DFT results

Cleavage through a sheet of Fe on Ti sites in the (100) plane of TiN (Fm-3m) (2.79 Fe per nm² or 1 per 4 primitive cells of the plane, neutral cell, cut between atomic planes 2.12 Å apart, with Ti and N outermost on both sides) was studied in r²SCAN (remark: not checked against measurements), where its relaxed ΔW_sep per Fe atom (bulk-to-surface E_seg, negative if embrittling) equals -0.20 eV, its relative change in relaxed cleavage energy compared with the pristine crystal equals -3.1 % and its Griffith work of fracture after relaxation (both fracture surfaces together) equals 2.87 J m-2.